Computed values

amorphous InGaZnO4, O atom (bonded to 2 In and 2 Zn; 3.99 Å from the defect) at an O vacancy holding one H (charge -1; as H on metal; the missing O was bonded to 1 In, 1 Ga and 1 Zn; nearest metals In at 1.5 Å, Ga at 1.6 Å, Ga at 2.6 Å, Ga at 3.5 Å and Ga at 3.6 Å) | r2SCAN meta-GGA (remark: not checked against measurements; a learned potential made the glass; the structure isn't a minimum in HSE06; metals trap two of the electrons, and in HSE06 such forms are almost never as stable as charge +1; without the cell's charged background, about 0.2 eV higher per unit of positive charge; with the core hole its sign may differ) | initial-state O 1s core-level shift (CLS) from the mean O binding energy in the defect-free film: 0.11 eV | initial-state O 1s core-level binding energy shift relative to the same atom in the defect-free structure: -0.39 eV